Calculated properties

r2SCAN+U shifted to the HSE06 gap gives Li3Fe4CrO8 (lithium iron chromium oxide) [C2/m, no. 12] a static index of refraction (electronic only) of 2.32, a high-frequency dielectric constant of 5.39, a refractive index at 589 nm of 2.22, a birefringence Δn at long wavelengths of 0.447, a birefringence at 589 nm of 0.128 and a direct absorption edge (α = 1 μm⁻¹) of 1.02 eV. r2SCAN+rVV10 gives NbPtTe5 (niobium platinum telluride) [Cmcm, no. 63] a Pt 5d orbital occupancy per atom of 8.9, a DOS-weighted average of E − EF over occupied Pt 5d states of -3.94 eV, a Nb 4d orbital occupancy per atom of 4.3, a DOS-weighted average of E − EF over occupied Nb 4d states of -2.69 eV, a Te 5s orbital occupancy per atom of 1.8 and a DOS-weighted average of E − EF over occupied Te 5s states of -11.45 eV. DFT (r2SCAN) predicts that Ca4GeN4 [P-1, no. 2] has an effective electron mass at 14° to the [10−1] direction of 0.34 m0, an effective electron mass at 10° to the [1−11] direction of 0.36 m0 and a conduction-band effective mass at 12° to the b direction of 0.46 m0. r2SCAN+rVV10 gives KZnAs [P-6m2] a NN Zn–As separation of 2.42 Å and a NN K–Zn separation of 3.52 Å.